DFT results

interstitial H in amorphous In-Ga-Zn oxide (In:Ga:Zn = 3:2:1), mean over sites; DD-PBE0 (remark: a learned potential made the glass; not checked against measurements; leaves out levels buried in the valence band, so may be too shallow; some of its traps are shallow in r2SCAN, and may ionise in a larger cell); filled Kohn-Sham defect level relative to the conduction band minimum (charge -1, as a hydroxyl beside two trapped electrons): -1.45 eV
oxygen vacancy (V_O) in low-density amorphous InGaZnO4 (ρ = 4.75 g/cm³), averaged over sites; r²SCAN (remark: a learned potential made the glass; probably too shallow; leaves out levels buried in the valence band, so may be too shallow); filled Kohn-Sham defect level relative to the conduction band minimum, charge 0: -1.03 eV
H-occupied O vacancy in amorphous In-Zn oxide with In:Zn = 1:1, averaged over sites; DD-PBE0 (remark: a learned potential made the glass; not checked against measurements; leaves out levels buried in the valence band, so may be too shallow; some of its traps are shallow in r2SCAN, and may ionise in a larger cell); filled Kohn-Sham defect level relative to the conduction band minimum, charge -1: -1.03 eV
missing oxygen atom in amorphous In-Ga-Zn oxide with In, Ga and Zn in the atomic ratio 2:3:1, averaged over sites; HSE06 (remark: a learned potential made the glass; probably too shallow; leaves out levels buried in the valence band, so may be too shallow; some of its traps are shallow in r2SCAN, and may ionise in a larger cell); filled Kohn-Sham defect level relative to the conduction band minimum, charge 0: -1.53 eV
an O vacancy in amorphous In2O3, mean over sites; HSE06 (remark: a learned potential made the glass; probably too shallow; leaves out levels buried in the valence band, so may be too shallow; some of its traps are shallow in r2SCAN, and may ionise in a larger cell); filled Kohn-Sham defect level relative to the conduction band minimum, charge 0: -0.65 eV
an O vacancy holding one H in amorphous Ga-Zn oxide (Ga:Zn = 1:1), mean over sites; HSE06 (relaxed in HSE06) (remark: a learned potential made the glass; not checked against measurements; leaves out levels buried in the valence band, so may be too shallow; some of its traps are shallow in r2SCAN, and may ionise in a larger cell); filled Kohn-Sham defect level relative to the conduction band minimum, charge -1: -1.61 eV
an O vacancy holding one H in amorphous In-Zn oxide (In:Zn = 1:5), mean over sites; r²SCAN (remark: a learned potential made the glass; not checked against measurements; leaves out levels buried in the valence band, so may be too shallow; some of its traps are shallow in r2SCAN, and may ionise in a larger cell); filled Kohn-Sham defect level relative to the conduction band minimum, charge -1: 0.14 eV
missing oxygen atom in amorphous In-Ga-Zn oxide with In, Ga and Zn in the atomic ratio 1:3:2, averaged over 3 O sites, each coordinated by 2 In, 1 Ga and 1 Zn; HSE06 (remark: a learned potential made the glass; probably too shallow; leaves out levels buried in the valence band); filled Kohn-Sham defect level relative to the conduction band minimum, charge 0: -1.78 eV
an O vacancy in amorphous In-Ga-Zn oxide (In:Ga:Zn = 2:1:3), mean over 4 sites with 2 In + 1 Zn around the O site; HSE06 (remark: a learned potential made the glass; probably too shallow; leaves out levels buried in the valence band; some of its traps are shallow in r2SCAN, and may ionise in a larger cell); filled Kohn-Sham defect level relative to the conduction band minimum, charge 0: -0.78 eV
amorphous indium gallium zinc oxide (In:Ga:Zn = 2:1:2 in atomic ratio) with interstitial hydrogen, averaged over sites; DD-PBE0 (remark: a learned potential made the glass; not checked against measurements; leaves out levels buried in the valence band, so may be too shallow; some of its traps are shallow in r2SCAN, and may ionise in a larger cell); filled Kohn-Sham defect level relative to the conduction band minimum (charge -1, as a hydroxyl beside two trapped electrons): -1.43 eV
an O vacancy holding one H in amorphous In-Zn oxide (In:Zn = 1:2), mean over sites; DD-PBE0 (remark: a learned potential made the glass; not checked against measurements; leaves out levels buried in the valence band, so may be too shallow; some of its traps are shallow in r2SCAN, and may ionise in a larger cell); filled Kohn-Sham defect level relative to the conduction band minimum, charge -1: -0.98 eV
H interstitial in amorphous Ga-Zn-O (Ga:Zn = 2:1), averaged over sites; r²SCAN (remark: a learned potential made the glass; not checked against measurements; leaves out levels buried in the valence band, so may be too shallow; some of its traps are shallow in r2SCAN, and may ionise in a larger cell); filled Kohn-Sham defect level relative to the conduction band minimum (charge -1, as a hydroxyl beside two trapped electrons): -0.96 eV
missing oxygen atom in amorphous In-Ga-Zn oxide with In, Ga and Zn in the atomic ratio 1:1:4, averaged over sites; r²SCAN (remark: a learned potential made the glass; probably too shallow; leaves out levels buried in the valence band, so may be too shallow; some of its traps are shallow in r2SCAN, and may ionise in a larger cell); filled Kohn-Sham defect level relative to the conduction band minimum, charge 0: -0.75 eV
H-occupied O vacancy in amorphous Ga-Zn oxide with Ga:Zn = 1:2, N = 7 sites, environment 1 Ga + 3 Zn, mean; HSE06 (remark: a learned potential made the glass; not checked against measurements; leaves out levels buried in the valence band; some of its traps are shallow in r2SCAN, and may ionise in a larger cell); filled Kohn-Sham defect level relative to the conduction band minimum, charge -1: -1.30 eV
missing oxygen atom in amorphous In-Ga-Zn oxide with In, Ga and Zn in the atomic ratio 10:1:1, averaged over sites; HSE06 (remark: a learned potential made the glass; probably too shallow; leaves out levels buried in the valence band, so may be too shallow; some of its traps are shallow in r2SCAN, and may ionise in a larger cell); filled Kohn-Sham defect level relative to the conduction band minimum, charge 0: -0.87 eV
missing oxygen atom in amorphous In-Ga-Zn oxide with In, Ga and Zn in the atomic ratio 3:1:1, average over 3 sites, each O site surrounded by 2 In + 1 Ga; HSE06 (remark: a learned potential made the glass; probably too shallow; leaves out levels buried in the valence band; some of its traps are shallow in r2SCAN, and may ionise in a larger cell); filled Kohn-Sham defect level relative to the conduction band minimum, charge 0: -1.27 eV